Calculations on a fluorine–hydrogen defect pair (F<sub>i</sub>–H<sub>i</sub>) in m-hafnium oxide (spin state with total moment 1 μB for defect charge -1 and 0 μB for defect charge -2, metastable form of the defect at charge -1) with HISS (remark: one charge is never the lowest (negative U); the pair isn't bound at some charges; the host also self-traps holes; such values missed their lab check) yield an emission linewidth at 0 K for hole capture by the -2 charge state of 0.60 eV. Calculations on substitutional osmium on the silicon site in 4H-silicon carbide [P6<sub>3</sub>mc] (h configuration on the Si sublattice, M(q = 0) = 0 μ_B, M(q = -1) = 1 μ_B) with r2SCAN (remark: such values missed their lab check) yield an emission linewidth at 0 K for hole capture by the -1 charge state of 0.36 eV. Calculations on a tantalum interstitial in silicon (Si) (net spin moment: 3 μB for charge +2, 2 μB for charge +1) with HISS (remark: the spin is unsure; such values missed their lab check) yield an emission FWHM at 0 K for electron capture in charge state +2 of 0.12 eV and an emission linewidth at 0 K for hole capture by the +1 charge state of 0.12 eV. Calculations on substitutional phosphorus on the nitrogen site in β-silicon nitride [P6<sub>3</sub>/m] (N site surrounded by 3 Si atoms averaging 1.73 Å away, m<sub>tot</sub>(q = +2) = 0 μB, m<sub>tot</sub>(q = +1) = 1 μB) with HISS (remark: one charge is never the lowest (negative U); such values missed their lab check) yield an emission FWHM at 0 K for electron capture in charge state +2 of 0.64 eV.